| Formula | Symmetry | Case | measured | Functional | Incompressibility [GPa] |
|---|---|---|---|---|---|
| Co2Au3 | R-3m | - | - | EAM (force field) | 176 |
| Ag₅Pd₃ | I4/mmm | - | - | PET-OMat-S (machine-learned potential) | 113 |
| ordered Ta₀.₅Nb₀.₅N | Pc | - | - | MACE-MPA-0 (machine-learned potential) | 351 |
| fcc elemental rhodium | - | - | bulk modulus = 280.1 GPa (fcc) | DFT (r2SCAN) | 282 |
| β-H₂NiO₂ | - | P3̄m1 starting geometry | bulk modulus = 88 GPa | rev-vdW-DF2 | 65 |
| HfV₃N₄ | P4/mmm | - | - | GFN1-xTB (tight binding) | 206 |
| ordered Sn₀.₂₅Si₀.₇₅ | Cmcm | same cell size and shape as GeSi₃ | - | DFT-PBEsol | 123 |
| wurtzite Si₀.₅Ge₀.₅ | P6₃mc | - | - | MACE-MPA-0 (machine-learned potential) | 77 |
| Fe₂PtPd | I4/mmm | - | - | SevenNet-0 (machine-learned potential) | 127 |
| InAl₂Bi₃ | P3m1 | - | - | BLYP+D3 | 38 |
| NbCd₃ | Pm3̄m | - | - | PET-OMat-S (machine-learned potential) | 107 |
| Hf₂TiCN₂ | Pm | - | - | PET-MAD-S 1.6 (machine-learned potential) | 230 |
| hcp palladium | P6₃/mmc | - | Pd (fcc, Fm-3m): bulk modulus = 180 GPa | EAM (force field) | 192 |
| GaAlAs2 | P3m1 | - | - | GFN1-xTB (tight binding) | 61 |
| YZnNi₄ | Cmmm | - | - | MACE-MPA-0 (machine-learned potential) | 130 |
| B₂NP | P4̄m2 | - | - | DFT-PBEsol | 232 |
| Hf₄CN₃ | Pmmm | - | - | SevenNet-l3i5 (machine-learned potential) | 245 |
| SnSi₂O₆ | C2 | - | - | DFT-PBE | 29 |
| TlAl₂P₃ | I4̄m2 | - | - | PET-OMat-S (machine-learned potential) | 69 |
| PbNbO₃ | Pm3̄m | - | - | MACE-MPA-0 (machine-learned potential) | 176 |
| AuPb2Ge2 | Aea2 | - | - | SevenNet-0 (machine-learned potential) | 48 |
| Sc₄HfZrO₁₀ | Amm2 | - | - | MACE-MPA-0+D3(BJ) (machine-learned potential) | 162 |
| MnFeCoAl | F-43m | - | - | MACE-MPA-0 (machine-learned potential) | 179 |
| La₅AlO₉ | R3 | - | - | SevenNet-l3i5+D3(BJ) (machine-learned potential) | 101 |